First-principles data

decomposition of surface-bound BH2F to surface-bound BHF and hydrogen adatom on Mo(321); harmonic transition-state theory on r2SCAN+rVV10//rev-vdW-DF2 (remark: the same calculation in rev-vdW-DF2 missed its lab check on barriers); log10 of the forward rate constant in s⁻¹ at 200 °C: 13.0; log10 of the forward rate constant in s⁻¹ at 300 °C: 13.1; log10 of the forward rate constant in s⁻¹ at 400 °C: 13.1; lg(k_rev/s⁻¹) at 300 °C, site-normalised, unit coverages: 6.5; log₁₀ of the surface reaction probability per collision from the gas phase at 300 °C: 0.0
the reaction CCHCHC(C)C* → CCHCHCC* + C* on Ru(10-15); harmonic transition-state theory on RPBE//rev-vdW-DF2; log10 of the forward rate constant in s⁻¹ at 200 °C: 2.4; log10 of the forward rate constant in s⁻¹ at 300 °C: 4.3; log10 of the forward rate constant in s⁻¹ at 400 °C: 5.7; lg(k_rev/s⁻¹) at 300 °C, site-normalised, unit coverages: -4.6
decomposition of surface-bound SiCl3OCH(CH3)2 to surface-bound CH3CH(CH3)O and SiCl3 on silicon-terminated C54-TiSi2(111); harmonic transition-state theory on rev-vdW-DF2 (remark: this method missed its lab check on barriers; only an estimate, as no saddle converged); log10 of the forward rate constant in s⁻¹ at 200 °C: -1.2; log10 of the forward rate constant in s⁻¹ at 300 °C: 1.0; log10 of the forward rate constant in s⁻¹ at 400 °C: 2.5; lg(k_rev/s⁻¹) at 300 °C, site-normalised, unit coverages: -3.0; log₁₀ of the surface reaction probability per collision from the gas phase at 300 °C: -11.7
CCH2CH2CCCH2CHC* → CCH2CH2C* + CCH2CHC* on Ir(211) precovered with 3.7 O atoms/nm², supercell area of 1.09 nm²; harmonic transition-state theory on r2SCAN+rVV10//rev-vdW-DF2 (remark: the same calculation in rev-vdW-DF2 missed its lab check on clean surfaces' barriers; the layer rearranges into a higher form than its reference, and a lower one may exist); log10 of the forward rate constant in s⁻¹ at 200 °C: 3.4; log10 of the forward rate constant in s⁻¹ at 300 °C: 5.1; log10 of the forward rate constant in s⁻¹ at 400 °C: 6.2